Simulation summary

rhombohedral MnPdNi2 (R3m, #160) / r2SCAN meta-GGA (remark: not the ground state) / calculated band gap: 0.00 eV
Sr2CoMnO5 (P4/mmm), -1.2% uniaxial strain along [001] / DFT (PBE) / calculated band gap: 0.00 eV
Mg2CdCaSe4 (Cm) / PW91 / calculated band gap: 1.93 eV
rhombohedral zinc germanium dinitride (R3m, #160), (0001) in-plane biaxial strain of +0.8% / DFT (PBEsol) / calculated band gap: 0.00 eV; vs measured: unstrained ZnGeN2 (Pna21): band gap 3.4 eV (photoluminescence)